Calculations on the reaction C4H10O3P* + H2 → BuPO3H2 + H* at a full inhibitor layer of butylphosphonic acid (bound by BuPO3H2 + OH* → PC4H10O3* + H2O; 5.4 per nm²) on amorphous Al2O3 with 7.2×10¹⁴ OH/cm² (1.11 nm² surface unit cell) with r²SCAN+rVV10 (remark: one patch of a glass that a learned potential made; the reference surface relaxed to a lower form; the slab has a lower form) yield a ZPE correction to the transition-state energy, relative to the separated reactants of 0.10 eV.
With r²SCAN+rVV10, we obtain for the reaction Si-OH + HCl → Si-Cl + H2O of one molecule with one Si-OH bond in a-SiO2 with OH:Si = 1:6 (Si36O75H6 cell) (one representative site: d(Si–O) = 1.62 Å, ∠Si–O–H = 114°, attacked Si neighbors 4 O, leaving O neighbors 1 H + 1 Si) (remark: the glass is a bond-switching model; the highest of 2 saddles) a ΔZPE‡ relative to the separated gas molecule and glass host of 0.15 eV.
With r²SCAN+rVV10, we obtain for the reaction N-H* + HfCl4 → N-HfCl3* + HCl (first ligand exchange) on β-Si3N4(0001) terminated with 6.0 NH2 and 6.0 NH groups per nm² (surface cell area 1.50 nm²) a ZPE correction to the transition state energy, referenced to the separated reactants of -0.08 eV and a change in the reaction energy on including ZPE, for separated reactants going to separated products of -0.12 eV.
Calculations on the reaction Si-O + HF → Si-F + H-O of one molecule with one Si-O bond in amorphous silicon oxycarbide with 9% C and no H (modelled as Si42C10O64) (at one 1.61 Å bond picked as typical, with the attacked Si bonded to 4 O, and the leaving O to 2 Si at an angle of 122° to the bond) with r²SCAN+rVV10 (remark: the glass is a bond-switching model; the attacked bond doesn't fully break) yield a ΔZPE‡ relative to the separated gas molecule and glass host of -0.01 eV and a zero-point energy correction to the reaction energy (relative to the free gas and the empty glass) of 0.11 eV.
Calculations on the reaction Si-N + HCl → Si-Cl + H-N of one molecule with one Si-N bond in non-crystalline SiCN hydrogenated to 39 at.% H (cell formula Si36N22C28H54) (single representative site, d(Si–N) = 1.77 Å, attacked Si coordination: 3 N + 1 C, leaving N coordination: 3 Si, ∠Si–N–Si = 118° and 122° to the breaking bond) with r²SCAN+rVV10 (remark: the glass is a bond-switching model; the highest of 2 saddles; rough, as the saddle's unstable mode wasn't resolved) yield a ΔZPE‡ relative to the separated gas molecule and glass host of 0.13 eV.
With r²SCAN+rVV10, we obtain for the reaction Al-O + NH3 → Al-NH2 + H-O of one molecule with one Al-O bond in Zr2Al2O7 with an amorphous structure (one site chosen for a low-lying TS, bond length 1.83 Å, attacked Al neighbors: 5 O, leaving O neighbors: 2 Al + 1 Zr, angles to the bond: 111°, 127°) (remark: a learned potential made the glass; other bonds change too; the attacked bond doesn't fully break) a ΔZPE‡ relative to the separated gas molecule and glass host of 0.01 eV and a zero-point energy correction to the reaction energy (relative to the free gas and the empty glass) of 0.13 eV.
Calculations on the reaction Si-O + HCl → Si-Cl + H-O of one molecule with one Si-O bond in glassy phosphosilicate network of composition Si32P4O74 with 0.125 P atoms per Si (attack at the Si of one SiO4 unit, 1.63 Å bond picked for low final-state energy, leaving O shared by 2 Si with a bridging angle of 137°) with r²SCAN+rVV10 (remark: the glass is a bond-switching model; rough, as the saddle's unstable mode wasn't resolved) yield a ΔZPE‡ relative to the separated gas molecule and glass host of 0.09 eV.
Calculations on the reaction Si-N + HCl → Si-Cl + H-N of one molecule with one Si-N bond in SiOCN glass (H atomic fraction 11%, model stoichiometry Si40O40N18C10H14) (one selected typical bond of 1.74 Å, first shell of 3 O + 1 N around the attacked Si and 1 H + 2 Si around the departing N, where the angles to the bond are 107° and 139°) with r²SCAN+rVV10 (remark: the glass is a bond-switching model; the attacked bond doesn't fully break) yield a ΔZPE‡ relative to the separated gas molecule and glass host of 0.01 eV and a zero-point energy correction to the reaction energy (relative to the free gas and the empty glass) of 0.18 eV.
With r²SCAN+rVV10, we obtain for the reaction Si-O + HF → Si-F + H-O of one molecule with one Si-O bond in densified vitreous SiO2 (attack at the Si of one SiO4 unit, 1.62 Å bond taken as typical, leaving O shared by 2 Si with a bridging angle of 139°) (remark: the glass is a bond-switching model; rough, as the saddle's unstable mode wasn't resolved; the attacked bond doesn't fully break) a ΔZPE‡ relative to the separated gas molecule and glass host of 0.04 eV.
Calculations on the reaction Si-O + NH3 → Si-NH2 + H-O of one molecule with one Si-O bond in amorphous carbon-doped silicon oxide (SiCOH) with a methyl/Si molar ratio of two thirds (represented by Si27C18O45H54) (at one 1.63 Å bond in a bridge with Si–O–Si angle 138°, chosen for an energetically low product, nearest neighbours 3 O and 1 C for the attacked Si and 2 Si for the leaving O) with r²SCAN+rVV10 (remark: the glass is a bond-switching model; rough, as the saddle's unstable mode wasn't resolved) yield a ΔZPE‡ relative to the separated gas molecule and glass host of 0.07 eV.
With r²SCAN+rVV10, we obtain for the etch step SF4(g) → F (on 1 Mg) + SF3 (on 2 Mg and 1 O) (SF4 breaking its S-F bond) on adsorbate-free MgO(100) (1.41 nm² supercell) (remark: the saddle covers only a later part of the step) a zero-point energy correction to the TS energy with respect to the isolated reactants of 0.02 eV.
Calculations on the reaction Si-H + H2O → Si-OH + H2 of one molecule with one Si-H bond in hydrogenated amorphous silicon nitride (SiN:H) with 20% H (modelled as Si44N62H26) (at one 1.48 Å bond picked for a low transition state, with the attacked Si bonded to 1 H and 3 N, and the leaving H to 1 Si) with r²SCAN+rVV10 (remark: the glass is a bond-switching model; other bonds change too) yield a ΔZPE‡ relative to the separated gas molecule and glass host of 0.03 eV.